Within PBE0-D3(BJ)//ωB97X-D3(BJ), dissociative electron attachment to gas-phase SiCl(NCO) forming NCO⁻ and SiCl (remark: not checked against measurements) is found to have a thermochemical threshold energy at 0 K of 1.26 eV.
Within rev-vdW-DF2, the dissociation of adsorbed H2O into adsorbed OH and H on O-covered, Si-terminated tetragonal MoSi2(112) (7.3 O nm⁻²) (periodic surface cell of 1.24 square nanometres) (remark: not checked against measurements; the surface itself rearranges; the layer rearranges into a lower form than its reference; the layer has a lower arrangement that the search missed; may include a further rebuilding of the surface) is found to have a reaction energy (each species adsorbed separately) of -1.31 eV.
the polar Pca2₁ phase of HfO2 with 3.12 cat.% Ta and N on 1.56% of anion sites (relaxed lattice parameters and positions (zero stress), one Hf31TaO63N SQS, no configurational averaging) was studied in r2SCAN+rVV10, where its mean Born effective charge of Ta equals 6.06 e, its mean Born effective charge of Hf equals 5.22 e, its mean Born effective charge of O equals -2.61 e and its mean Born effective charge of N equals -3.20 e.
Within rev-vdW-DF2, NH2 adsorbed on the bare (111) facet of Rh (non-dissociative adsorption, θ = 1.01 nm⁻²) (remark: the same calculation in r2SCAN+rVV10 missed its lab check) is found to have an adsorption energy (negative if bound) of -3.08 eV.
the aqueous Si(NH2)3-OSiH3 + HF + H3O⁺ reaction (Si–O cleavage, silicon oxynitride cluster model) (with 3 extra water molecules treated explicitly, 1 mol L⁻¹ preassembled etchant, via an associative pathway) was studied in r2SCAN-D4/SMD//B3LYP-D4 (remark: this method missed its lab check; in ωB97M-V/SMD it lies below a neighboring minimum, so is no barrier from that side), where its Gibbs energy of the second transition state relative to the separated reactants (2 H transfers, 25 °C) equals -76.6 kJ/mol and its Gibbs energy of the fourth transition state relative to the separated reactants (H transfer, 25 °C) equals -99.5 kJ/mol.
Si_Zr–V_Zr defect complex in orthorhombic ZrSi2 [Cmcm, no. 63] was studied in PBEsol (remark: the same calculation in r2SCAN missed its lab check on diffusion in compounds; a lower path may exist), where its migration barrier (along a) equals 3.08 eV, its activation energy of diffusion, formation plus migration (along a, stoichiometric crystal at 300 °C) equals 6.16 eV, its migration barrier counted from the lowest metastable state on its path (along a) equals 3.08 eV, its migration barrier (along b) equals 5.28 eV, its activation energy of diffusion, formation plus migration (along b, stoichiometric crystal at 300 °C) equals 8.35 eV and its migration barrier counted from the lowest metastable state on its path (along b) equals 5.28 eV.
the Cu adatom defect in free-standing monolayer InSe was studied in r2SCAN+rVV10 (remark: the same atoms are lower as another defect; not checked against measurements), where its binding energy of the free neutral atom to the sheet (positive if bound) equals 1.85 eV.
Au on Co's site in CoSi2 [Fm-3m] (rich limits set by the pure elements or spontaneous vacancies, ignoring other compounds) was studied in optB86b-vdW on r2SCAN geometries (remark: not checked against measurements), where its solution energy (Co-rich, Au from bulk Au) equals 1.99 eV and its solution energy (Si-rich, Au from bulk Au) equals 0.65 eV.
Within HSE06, monoclinic (P21/c) Hf0.5Zr0.5O2 with Be on 3.12% of the cation sites and compensating vacancies on 1.56% of the O sites (stress-free, one quasi-random Zr16Hf15BeO63 cell) (remark: not checked against measurements) is found to have a computed band gap (counting any defect levels) of 5.32 eV.
Within r²SCAN, O vacancy decorated with 2 H atoms near the amorphous Al2O3/amorphous InGa3Zn2O8 interface (within non-crystalline InGa3Zn2O8, 0.3 Å from interface no. 1) (remark: one site in one model; the passivant doesn't stay bonded at the defect; its depth differs with its charge; this method missed its lab check) is found to have a O-H bond length (charge state +4) of 0.971 Å, a harmonic O-H stretch wavenumber (charge state +4) of 3590 cm-1, an anharmonic O-H stretch wavenumber (charge state +4) of 3352 cm-1, a harmonic O-D stretch wavenumber (charge state +4) of 2613 cm-1 and an anharmonic O-D stretch wavenumber (charge state +4) of 2488 cm-1.
Within PBEsol on r2SCAN+rVV10 geometries, a free-standing (001) film of 8 cation layers cut from polar orthorhombic (Pca21) ZrO2 (polar axis c, with 2 × (O replaced by 2 F) on each face per 27 Å² cell, faces named by its polarization as cut) (remark: not checked against measurements) is found to have an energy of the crystal that it was cut from relative to the bulk monoclinic (P21/c) phase of 52.3 meV per cation.
rutile-structured TiO2 with 1 magnesium substituted for titanium and 1 missing oxygen atom per 8 formula units (most stable arrangement found, (001)-oriented film, +2% in-plane biaxial strain, P1 symmetry, axes of the ideal rutile cell, a ≤ b) was studied in PBEsol (remark: the same calculation in r2SCAN+rVV10 missed its lab check; functionals disagree on whether it's polar; the cell is polar, so this may be a frozen ferroelectric's response; r2SCAN+rVV10 missed a lab check of how strain shifts anatase's soft mode; undoped rutile TiO2 comes out much too soft), where its soft-mode frequency along a equals 65 cm-1, its soft-mode frequency along b equals 65 cm-1, its soft-mode frequency along c equals 87 cm-1, its soft-mode share of the ionic permittivity along a equals 0.31, its soft-mode share of the ionic permittivity along b equals 0.35 and its soft-mode share of the ionic permittivity along c equals 0.68.
Within RPBE//rev-vdW-DF2, the dissociation of adsorbed Ti(C6H6)2 into adsorbed Ti(C6H6) and C6H6 on the Si-terminated C54 TiSi2(111) surface (remark: the saddle is mainly another motion than the bond's breaking) is found to have an energy of the transition state relative to the gas-phase reactant of 0.86 eV.
N on O's site in cubic Sc2O3 [Ia-3] (in its lowest form at each charge) was studied in DD-r2SCAN (remark: the supercell may bias an open shell's anisotropy; not checked against measurements), where its lowest principal value of the elastic dipole (positive if it expands the crystal) (charge 0) equals 1.2 eV, its middle principal value of the elastic dipole (positive if it expands the crystal) (charge 0) equals 2.4 eV and its highest principal value of the elastic dipole (positive if it expands the crystal) (charge 0) equals 5.0 eV.
N,N'-dimethylacetamidine adsorbed on α-cristobalite SiO2(101) with 4.9 single silanols per nm² (non-dissociative adsorption, θ = 0.61 nm⁻²) was studied in r2SCAN+rVV10 (remark: this method missed its lab check; at best metastable, as a reacted form is lower in r2SCAN+rVV10), where its adsorption energy (negative if bound) equals -1.26 eV.
AlN(10-10), with one F on each top Al and one H on each top N, after adsorbing 1.1 HF per nm² (in-plane supercell area: 0.93 nm2) was studied in r2SCAN+rVV10 (remark: from a provisional projection), where its mean F-H ICOHP (added F bonded to 1 H) equals -9.37 eV and its mean F-H bond order ICOBI (added F bonded to 1 H) equals 0.67.